Computed values

Task: estimate the r²SCAN result for a (100) slab of La2Co in I4/mcm.
Answer: surface energy γ 0.62 J/m^2

Task: estimate the r2SCAN+rVV10 result for a (100) slab of La2RuIr in I4/mmm.
Answer: surface energy γ 1.00 J/m^2

Q: What does r²SCAN give for a (100) slab of Cr3Si-type Mo3Al?
A: The surface energy γ is 2.96 J/m^2.

Q: What does GGA-PBE give for the (101) surface of Li2SrGe in Pmmn?
A: The surface energy γ is 0.51 J/m^2.

Task: estimate the r2SCAN+rVV10 result for the (0001) surface of Lu3SbS6 in R3.
Answer: surface energy γ 0.49 J/m^2

Q: What does r²SCAN give for a (001) slab of Cs3W2Mo4As6 in I4/mmm (same facet, different termination)?
A: The surface energy γ is 0.83 J/m^2.

Q: What does r²SCAN give for a (103) slab of Ag3Te2 in P4/nmm?
A: The surface energy γ is 0.23 J/m^2.

Task: estimate the r2SCAN+rVV10 result for a (10-1) slab of ZrSeS in C2/m.
Answer: surface energy γ 0.25 J/m^2

Task: estimate the r2SCAN+rVV10 result for a (11-20) slab of ZnSnCl6 in P312.
Answer: surface energy γ 0.28 J/m^2

Q: What does r²SCAN give for a (041) slab of La4NiN in Cmcm (spin polarization neglected)?
A: The surface energy γ is 0.84 J/m^2.

Q: What does GGA-PBE give for a (021) slab of YPb2 in Cmcm?
A: The surface energy γ is 0.67 J/m^2.

Q: What does r2SCAN+rVV10 give for a (001) slab of CsAuGa2Al4 in P4/mmm (same facet, different termination)?
A: The surface energy γ is 0.70 J/m^2.

Task: estimate the r2SCAN+rVV10 result for the (100) surface of KAcRh4As4 in C2/m.
Answer: surface energy γ 0.80 J/m^2

Q: What does r²SCAN give for a (001) slab of CaRu2Si2 in I4/mmm (same facet, different termination)?
A: The surface energy γ is 1.34 J/m^2.

Task: estimate the r²SCAN result for the (210) surface of kappa-Co3AlC in Pm-3m.
Answer: surface energy γ 2.39 J/m^2

Task: estimate the GGA-PBE result for the (0001) surface of Cs2Ni3Sn5 in R-3m (no spin).
Answer: surface energy γ 0.05 J/m^2

Q: What does GGA-PBE give for a (110) slab of CsCl-type RuSi in Pm-3m?
A: The surface energy γ is 1.60 J/m^2.

Task: estimate the r2SCAN+rVV10 result for a (401) slab of Ca3La8N9H2 in C2/m.
Answer: surface energy γ 0.89 J/m^2

Q: What does r²SCAN give for the (101) surface of Rh3P2 in P-4m2?
A: The surface energy γ is 1.67 J/m^2.

Q: What does r2SCAN+rVV10 give for a (010) slab of β-HgCrO4 (spin polarization neglected)?
A: The surface energy γ is 0.49 J/m^2.

Q: What does r2SCAN+rVV10 give for a (112) slab of Ca(NH2)2 in I41/amd (remark: perhaps lowered by a distortion)?
A: The surface energy γ is 0.44 J/m^2.

Q: What does r2SCAN+rVV10 give for the (001) surface of Li3BN2 in P42/mnm (remark: may be polar)?
A: The surface energy γ is 1.82 J/m^2.

Task: estimate the r²SCAN result for a (10-17) slab of CaPtAl4Si2 in R-3m.
Answer: surface energy γ 1.16 J/m^2

Task: estimate the r2SCAN+rVV10 result for a (331) slab of LiSc2Ru in Fm-3m.
Answer: surface energy γ 1.56 J/m^2

Q: What does GGA-PBE give for a (105) slab of Ir2BeB2 in I4/mmm?
A: The surface energy γ is 2.49 J/m^2.

Task: estimate the r²SCAN result for a (110) slab of Li2CdPb in F-43m.
Answer: surface energy γ 0.46 J/m^2

Q: What does GGA-PBE give for a (01-15) slab of HgInAsSe in R3m?
A: The surface energy γ is 0.35 J/m^2.

Task: estimate the r2SCAN+rVV10 result for a (001) slab of AcPt2Pb in Pmma.
Answer: surface energy γ 0.63 J/m^2

Task: estimate the r2SCAN+rVV10 result for a (100) slab of CsBe2AlS4 in Ima2 (same facet, different termination) (remark: may be polar).
Answer: surface energy γ 0.74 J/m^2

Task: estimate the r2SCAN+rVV10 result for the (0001) surface of BaPbTe2 in R-3m.
Answer: surface energy γ 0.45 J/m^2

Q: What does r²SCAN give for a (0001) slab of Er5Pt4 in R-3m?
A: The surface energy γ is 0.95 J/m^2.

Task: estimate the GGA-PBE result for the (10-2) surface of Cu3Sb4S8 in Pm.
Answer: surface energy γ 0.22 J/m^2